compound & symmetry & system & theory & remark & result \\
\hline
the gas-phase dissociative electron attachment e⁻ + IrCl(CO)2 → Ir(CO)2 + Cl⁻ & - & - & PBE0-D3(BJ)//ωB97X-D3(BJ) & not checked against measurements & thermochemical threshold at 0 K 0.48 eV \\
Mo(110) (clean surface) & - & reaction HfCp(NMe2)3 → Hf(NMe2)3* + C5H5* (HfCp(NMe2)3 = (cyclopentadienyl)tris(dimethylamido)hafnium), cell footprint 1.12 nm², gas pressure set to 10 Pa & transition-state theory on r²SCAN+rVV10 & this method missed its lab check on sticking probabilities; a higher saddle may lie on the way; crowded by its periodic images; the saddle covers only part of the step; with estimated vibrations & log10 of the prefactor of the reaction from the adsorbed state in s⁻¹ at 250 °C 13.0; log10 of the first-order rate constant for reaction of the adsorbed species, in s⁻¹, at 250 °C 5.2 \\
Si(100)-(2×1), with one Cl on each dimer atom & - & Ru atom (bonded to 4 O) of intact adsorbed RuO4, coverage 0.85 per nm² & r²SCAN on r²SCAN+rVV10 geometries & at best metastable, as a reacted form is lower; a bond of the surface opens & atoms-in-molecules (AIM) charge on Ru in the ground state 1.88 e \\
gas-phase dissociative ionization e⁻ + AsMe2(NHMe) → AsMe2 + NHMe⁺ (rearranged) + 2 e⁻ & - & - & CCSD(T)//ωB97X-D3(BJ) & not checked against measurements & thermochemical threshold at 0 K 8.67 eV \\
2,2,6,6-tetramethyl-3,5-heptanedione (enol) adsorbed on Si0.5Ge0.5(100)-(2×1), with one H on each dimer atom & - & coverage 0.41 per nm², reacted: C11H21O2 (with H from the surface, on Si) & RPBE-D3//r²SCAN+rVV10 & not checked against measurements; one random arrangement of the alloy; other products may be lower & reactive adsorption energy relative to the gas-phase molecule (negative = exothermic) -1.07 eV \\
wurtzite AlN(0001) capacitor with short-circuited Pt(111) electrodes & - & 6-cation-layer film, fcc Pt electrodes strained to the film's lattice, monodomain, sharp interfaces & r²SCAN+rVV10 & not checked against measurements & lower principal epitaxial strain of the electrode on the film (tensile positive) -3.5 %; maximum principal strain of the electrode matched to the film (tensile positive) -3.5 % \\
rutile stannic oxide & P4$_2$/mnm, No. 136 & gold atom occupying a tin lattice site (Au$_{Sn}$), in the q = +1 charge state & DFT-r2SCAN & such values missed their lab check, which had only other elements & initial-state Sn 3d core-level shift (CLS) in binding energy vs. pristine bulk, mean over 2 atoms 3.2 Å from the defect centre 0.39 eV; initial-state Sn 3d core-level shift (CLS) in binding energy vs. pristine bulk, mean over 3 atoms 3.7 Å from the defect centre 0.34 eV \\
a single Ir adatom on fcc Co(100) & - & - & RPBE & the same calculation in r2SCAN+rVV10 missed its lab check on barriers; probably depends on the cell's size & exchange diffusion barrier with a surface atom 1.037 eV \\
monoclinic hafnia & P2$_1$/c, No. 14 & defect pair of the hydrogen interstitial and a lanthanum atom occupying a hafnium lattice site (H$_{i}$–La$_{Hf}$), M$_{tot}$ = 0 μ_B at q = 0, M$_{tot}$ = 1 μ_B at q = -1 & DFT-r2SCAN & one charge is never the lowest (negative U); one charge would lose its carrier to a band; such energies were too low in their lab check & vertical photoionization energy for electron emission from charge state -1 0.67 eV \\
model SiOCH: methylated a-SiO$_2$, 2.8 Si-CH$_3$ nm⁻², 1.4 OH nm⁻² & - & tris(dimethylamino)(methyl)silane adsorbed, supercell area of 1.45 nm² & ωB97M-V//r²SCAN+rVV10 & not checked against measurements; one patch of a glass that a learned potential made; the slab may have a lower form & adsorption energy for molecular (undissociated) adsorption, negative if favorable -0.90 eV \\
θ-tantalum mononitride & - & antimony atom occupying a tantalum lattice site (Sb$_{Ta}$) & DFT-PBEsol & a doubtful electronic state; not checked against measurements & ΔE$_f$ at a hydrostatic volume change ΔV/V$_0$ = -1.5% 155 meV; ΔE$_f$ at a hydrostatic volume change ΔV/V$_0$ = +1.5% -159 meV; E$_f$(ε) − E$_f$(0) for biaxial strain ε = -2% in the (001) plane 141 meV; E$_f$(ε) − E$_f$(0) for biaxial strain ε = +2% in the (001) plane -214 meV; change in defect formation energy at -1% strain under uniaxial stress along [100] 29 meV; change in defect formation energy at +1% strain under uniaxial stress along [100] -33 meV \\
gas-phase dissociation EtCp → C5H4 (SMILES [C]1C=CC=C1) + C2H5 & - & parent molecule: ethylcyclopentadienyl radical & CCSD(T)//ωB97X-D3(BJ) & not checked against measurements & 0 K bond dissociation energy 4.42 eV \\
unimolecular decomposition of RhO(OH)(g) to Rh(OH)(g) and O(g) & - & - & r²SCAN-D4//ωB97X-D3(BJ) & not checked against measurements & 0 K bond dissociation energy 4.64 eV \\
pair of neutral Ta and Re atoms in vacuum & - & energetically most favorable electronic state identified & scalar-relativistic r²SCAN & - & energy of the second-lowest electron configuration found relative to the lowest at r = 1 Å 0.29 eV; energy of the second-lowest electron configuration found relative to the lowest at r = 1.1 Å 0.32 eV; energy of the second-lowest electron configuration found relative to the lowest at r = 1.2 Å 0.34 eV; energy of the second-lowest electron configuration found relative to the lowest at r = 1.3 Å 0.38 eV; energy of the second-lowest electron configuration found relative to the lowest at r = 1.4 Å 0.46 eV; energy of the second-lowest electron configuration found relative to the lowest at r = 1.5 Å 0.61 eV \\
cubic diamond (carbon) & - & substitutional lithium impurity (Li$_{C}$), most stable configuration of each charge state & DD-r²SCAN & - & relaxation volume at charge -1, Fermi level at the top of the valence band 5.6 Å3; relaxation volume (charge state -1, electron reservoir at the CBM) 4.7 Å3; minimum dE_f/dε over defect orientations for biaxial tensile strain in the (001) plane, q = -1, E$_F$ at the VBM -340 meV/%; biaxial strain coefficient of the defect formation energy ((001) plane, tensile positive), highest value over all orientations, charge state -1, Fermi energy at the valence-band edge -269 meV/%; lowest slope of formation energy vs. tensile strain among defect orientations, uniaxial stress along [110], charge -1, Fermi level at the valence band maximum -219 meV/%; strain coefficient of the formation energy (tension positive) for uniaxial loading along [110] with free lateral relaxation, most positive over orientations, charge -1, Fermi level at E$_V$ -117 meV/% \\
hydrogen interstitial near the interface between orthorhombic Hf$_{0.5}$Zr$_{0.5}$O$_2$(100) and amorphous SiO$_2$ & - & 4.0 Å into the orthorhombic Hf0.5Zr0.5O2 from interface 2, bonded to 1 O at charge +1, bonded to 2 Hf + 1 Zr at charge -1 & DFT-r2SCAN & one site in one model; a metastable level in HSE06; the H stays a proton, with its electrons on the stack's own atoms; the same calculation in HSE06 missed its lab check & trap energy above the o-Hf$_{0.5}$Zr$_{0.5}$O$_2$ valence band maximum, +1/0 transition 4.15 eV; trap energy above the o-Hf$_{0.5}$Zr$_{0.5}$O$_2$ valence band maximum, 0/-1 transition 2.16 eV \\
single Bi atom on freestanding 1H-MoS$_2$ monolayer with two adjacent S column vacancies (four S atoms missing) & - & - & rev-vdW-DF2 on r²SCAN+rVV10 geometries & not checked against measurements & ΔE‡ for passage through the sheet, relative to the landing site 3.64 eV \\
pair of neutral Sc and La atoms in vacuum & - & lowest-energy electronic solution found, head-on encounter, energy as E$_{CM}$ & scalar-relativistic Hartree-Fock & not checked against measurements & minimum interatomic separation R$_{min}$ in a collision at 3 eV 2.182 Å; minimum interatomic separation R$_{min}$ in a collision at 10 eV 1.808 Å; minimum interatomic separation R$_{min}$ in a collision at 30 eV 1.488 Å; minimum interatomic separation R$_{min}$ in a collision at 100 eV 1.152 Å; minimum interatomic separation R$_{min}$ in a collision at 300 eV 0.875 Å; minimum interatomic separation R$_{min}$ in a collision at 1000 eV 0.612 Å \\
gas-phase reaction MoCl3 → MoCl2 + Cl & - & - & CCSD(T)//PBE0-D3(BJ) & - & Δ$_r$H(298 K) 378.0 kJ/mol \\
cubic yttria & - & selenium atom occupying an oxygen lattice site (Se$_{O}$) & DFT-HSE06 & the host's gap may be too narrow & (4+/2+) level relative to the valence band maximum 1.14 eV; (4+/2+) level's depth below the conduction band minimum 4.52 eV; (2+/0) level relative to the valence band maximum 1.93 eV; (2+/0) level's depth below the conduction band minimum 3.72 eV \\
gas-phase reaction ZnCl2 + H2O → ZnCl(OH) + HCl & - & - & PBE0-D3(BJ)//ωB97M-V & not checked against measurements; the saddle lies below the separated products; the barrier from the reactants' complex may be much higher & ΔH‡ (298 K), one step, relative to separated reactants 51.8 kJ/mol \\
monoclinic HfO$_2$, space group P21/c, doped with magnesium (6.25% of cation sites) and containing 3.12% compensating oxygen vacancies & - & in-plane lattice fixed to the polar phase's (111) plane at +2% biaxial strain, most stable orientation of this phase, one Hf$_{30}$Mg$_2$O$_{62}$ special quasirandom structure & r²SCAN+rVV10 & - & mean BEC of Mg 2.27 e; mean BEC of Hf 5.09 e; mean BEC of O -2.54 e \\
amorphous Al$_2$O$_3$ with 7.2 OH/nm² & - & reaction [C4H9O3P]H* + MoCl5 → [C4H9O3P]MoCl4* + HCl at a full inhibitor layer of butylphosphonic acid (bound by BuPO3H2 + OH* → PC4H10O3* + H2O; 5.4 per nm²), less one molecule per cell,, supercell area of 1.11 nm² & r²SCAN+rVV10 & not checked against measurements; a chelated product may be lower; one patch of a glass that a learned potential made; the reference layer relaxed to a lower form; the slab has a lower form & ΔE$_{rxn}$ (separated reactants → separated products) -0.61 eV \\
gas-phase EI fragmentation pathway SeH(NCO) + e⁻ → [SeH]⁺ + NCO + 2e⁻ & - & - & CCSD(T)//ωB97X-D3(BJ) & not checked against measurements & thermochemical threshold at 0 K 12.23 eV \\
hydroxylated ZrO$_2$($\bar{1}$11) in the monoclinic phase, with 4.5 bridging OH/nm² & - & reaction C4H9O2* + H2 → C4H10O2 + H* at a full inhibitor layer of butanal (bound by butanal + H* → C4H9O*; 3.0 per nm²), supercell area of 1.33 nm² & ωB97M-V//r²SCAN+rVV10 & r2SCAN+rVV10 missed its lab check on layers' densities and losses; the reference surface relaxed to a lower form & E$_{TS}$ − E$_{IS}$, with the adsorbed state as initial state (IS) 1.43 eV; transition-state level, with the zero of energy at the separated reactants 1.29 eV; reaction energy from the separated reactants to the adsorbed products 1.09 eV; ΔE$_{rxn}$ (separated reactants → separated products) 2.67 eV; reaction energy for desorption of the gaseous product 1.58 eV \\
a single Mo adatom on Rh(111) with a quarter monolayer of C & - & - & RPBE & the same calculation in r2SCAN+rVV10 missed its lab check on metal adatoms; the added element's arrangement is assumed & E$_b$ of the adatom relative to the free atom (negative = bound) -6.043 eV \\
gaseous GaEt3 & - & name: triethylgallium (TEGa) & CCSD(T)//ωB97X-D3(BJ) & not checked against measurements; the ion is at best metastable & adiabatic electron affinity 0.01 eV; anion vertical detachment energy 0.74 eV \\
surface reaction Ru(CH$_2$CHCHCH$_2$)(ads) + O(ads) → Ru(ads) + CH$_2$CHCHCH$_2$O(ads) on Ru(0001) & - & - & RPBE//rev-vdW-DF2 & this method puts whole depositions too far uphill & reaction energy for separately adsorbed reactants and products 0.96 eV \\
a-InGaZnO$_4$ model prepared by cooling at 270 K/ps & - & O atom (bonded to 2 In and 1 Ga; to 2 In, 1 Ga and 1 Zn without the defect; 3.51 Å from the defect) at interstitial H (charge +1; as a hydroxyl; nearest metals Ga at 2.6 Å, Zn at 2.7 Å, In at 2.7 Å, In at 3.0 Å and In at 3.0 Å) & LAK on r²SCAN geometries & such values missed their lab check; a learned potential made the glass; includes a lasting rearrangement of the glass & nuclear quadrupole coupling constant C_Q of ¹⁷O 3.91 MHz \\
CH$_3$C(CH$_3$)(O)NC(CH$_3$)N* dissociation to CH$_3$C(CH$_3$)NC(CH$_3$)N* + O* at the (111) surface of copper & - & - & r²SCAN+rVV10//rev-vdW-DF2 & the same calculation in rev-vdW-DF2 missed its lab check & activation energy (E$_a$) relative to the adsorbed reactant state 0.78 eV \\
wurtzite GaN & P63mc & Fe on Ga's site next to S on N's site, charge +1, C3v symmetry, local vibrational mode: the 2nd highest of 2, 2-fold degenerate, in a phonon gap & PBEsol at r²SCAN's lattice & its lab check passed, but had no case like this & vibrational frequency in the harmonic approximation 382 1/cm \\
gaseous AsH2(OMe)⁻ & - & doublet, anion of: methoxyarsine & ωB97X-D3(BJ) & the ion is at best metastable & stockholder (Hirshfeld) charge on As -0.29 e; Hirshfeld charge on each terminal H atom bonded to the central As -0.07 e; Hirshfeld partial charge on the methoxido ligand -0.58 e; As Hirshfeld spin population 0.71; spin population (Hirshfeld) of each terminal hydrogen attached to the central arsenic 0.03; Hirshfeld spin density on the methoxy group 0.23 \\